DFT results

zirconium tungsten nitride (Zr₃WN₆) (space group Cmc2₁, No. 36) by GW (G0W0@r2SCAN) => calculated Eg^dir 2.88 eV, quasiparticle weight at the valence band maximum 0.76, Z factor at the conduction band edge 0.79, calculated band gap with SOC 2.56 eV, calculated lowest direct energy gap with spin–orbit effects 2.87 eV
La₄SnSb₂Te (space group I4̄m2, No. 119) by r2SCAN+rVV10 => Te 5s orbital occupancy per atom 1.6, occupied Te 5s band centre relative to EF -11.61 eV, Te 5p orbital occupancy per atom 4.4, occupied Te 5p band centre relative to EF -3.36 eV
tantalum niobium selenide (Ta₄NbSe₁₀) (space group R3m, No. 160) by r2SCAN+rVV10 => avg. Bader vol. (Ta) 14.0 Å^3, avg. Bader vol. (Nb) 13.9 Å^3, avg. Bader vol. (Se) 26.6 Å^3
CrTeI (space group Pmmn, No. 59) by r2SCAN+rVV10 => bulk elastic modulus 25 GPa